DFT results

| compound | space group | case | method | remark | result |
|---|---|---|---|---|---|
| a-InGaZnO$_4$ model prepared by cooling at 270 K/ps | - | O atom (bonded to 4 In at 2.18 to 2.27 Å), quenched sample no. 8, free of defects | LAK on r²SCAN geometries | such values missed their lab check; a learned potential made the glass | oxygen-17 quadrupolar coupling C_Q -1.82 MHz |
| the reaction MoOCl3* + Si* → MoOCl2* + SiCl* on Mo(110) | - | - | r²SCAN+rVV10//rev-vdW-DF2 | the same calculation in rev-vdW-DF2 missed its lab check | transition-state energy relative to the separately adsorbed reactants 1.36 eV |
| single Al vacancy at the Al-terminated RhAl(100) surface (CsCl type) | - | unreconstructed, termination with the lowest surface energy | RPBE | not checked against measurements; uses lower magnetic states in which it wasn't relaxed; this ideal face wouldn't be stable in equilibrium | effective formation energy (stoichiometric bulk reference, 300 °C) -1.09 eV |
| HfO2/SiO2 on Si(001) (model 2) | - | mean line of the regular O atoms inside the amorphous SiO2 on the channel's lower face in a stack | PBEsol on HSE06 geometries | one small model of the interface | spread (standard deviation) of initial-state 1s core-level shifts among oxygen atoms 0.23 eV |
| MeSO3H adsorbed on bare TiN(100) | - | coverage 0.86 per nm², reacted: split into CH3SO2 (on Ti) and OH (on Ti), 1 S-O bond opened | vdW-DF2 | the same calculation in r2SCAN+rVV10 missed its lab check; other products may be lower | reactive adsorption energy relative to the gas-phase molecule (negative = exothermic) -4.44 eV |
| Sc$_9$Ni$_5$Ge$_8$ | Immm, orthorhombic | r2SCAN-optimized geometry with lattice parameters a < b < c | HSE06 + Boltzmann transport with a constant mean free path | the same calculation in r2SCAN missed its lab check; may not be converged; so anisotropic that a polycrystal's value can lie far from the mean | Hall carrier density at 295 K from the absolute value of the average Hall coefficient 18.3 ×10²² cm⁻³; Hall mobility μ$_H$ at 295 K per nanometer of mean free path 0.131 cm² V⁻¹ s⁻¹ |
| α-Al$_2$O$_3$ | R-3c, rhombohedral | N-on-O substitution (N$_{O}$), charge 0, spin 1/2, about C2 symmetry, nucleus: Al with 5 O at 1.86 to 2.00 Å and 1 N at 1.89 Å, 1.89 Å from the atom with the most spin, mean of 2 alike | HSE06 | the isotropic part lacks core polarization | ²⁷Al principal hyperfine constant A$_{ii}$ (smallest in magnitude) -16.9 MHz; aluminum-27 A-tensor principal value ranked second by magnitude -21.9 MHz; largest-magnitude principal component of A(²⁷Al) -22.1 MHz |
| 1L-WS$_2$ on 2L-MoS$_2$ (AbA CaC AcA from the bottom) | - | site letters run upward, cations lowercase and anions uppercase, layers constrained to equal in-plane lattice constants | HSE06 on r²SCAN+rVV10 geometries | not checked against measurements | valence band maximum at the Γ point with respect to the top-surface vacuum level -5.752 eV; fraction of the VBM probability density in layer 1 from the bottom 16 %; fraction of the VBM probability density in layer 2 from the bottom 50 %; fraction of the VBM probability density in layer 3 from the bottom 33 %; conduction band edge at K with respect to the vacuum level above the slab -4.199 eV; wavefunction weight on layer 1 from the bottom at the conduction band edge E$_c$ 0.00 % |
| amorphous oxide of Ga and Zn in the atomic ratio 1:5 | - | O atom (bonded to 1 Ga and 3 Zn; 3.51 Å from the defect) at an O vacancy (charge 0; the missing O was bonded to 1 Ga and 2 Zn; nearest metals Ga at 1.6 Å, Zn at 1.7 Å, Zn at 2.4 Å, Zn at 2.8 Å and Zn at 2.8 Å) | HSE06 on r²SCAN geometries | such values missed their lab check; a learned potential made the glass | oxygen-17 quadrupolar coupling C_Q -3.84 MHz |
| OH-terminated amorphous SiO$_2$ (4.1 OH nm⁻²) | - | reaction Mo(MeCp)(CO)2(NO) → Mo(MeCp)(CO)(NO)* + CO (Mo(MeCp)(CO)2(NO) = dicarbonyl(methylcyclopentadienyl)(nitrosyl)molybdenum), 1.45 nm² supercell, gas pressure 10 Pa | transition-state theory on ωB97M-V//r²SCAN+rVV10 | r2SCAN+rVV10 missed its lab check on sticking probabilities; a lower path may exist; one patch of a glass that a learned potential made; the slab has a lower form; with estimated vibrations | log10(r$_{net}$ / s⁻¹) per site at 150 °C, competing reactions neglected -8.6; log10(r$_{net}$ / s⁻¹) per site at 250 °C, competing reactions neglected -7.2; log10(r$_{net}$ / s⁻¹) per site at 350 °C, competing reactions neglected -6.3; log10(r$_{net}$ / s⁻¹) per site at 450 °C, competing reactions neglected -5.7 |
| wurtzite BeO | - | H-on-O substitution (H$_{O}$), 1E20 defects/cm3 of charge -1, H shifted off its lattice site (interstitial-like, adjacent vacancy), no phonon scattering by carriers, direction-averaged | r²SCAN + T-matrix and Boltzmann transport | this method missed its lab check on dopants that give free carriers; the defect's scattering is probably a little low | κ$_{lat}$ at room temperature with the defect modeled as a pure force-constant perturbation 149 W/mK |
| TaC | Fm-3m, cubic | under uniaxial tension along [100], all other stress components relaxed | r2SCAN | - | E$_{strain}$ at tensile strain ε = 1% 2.5 meV atom⁻¹; E$_{strain}$ at tensile strain ε = 2.5% 14.6 meV atom⁻¹; E$_{strain}$ at tensile strain ε = 5% 51.6 meV atom⁻¹ |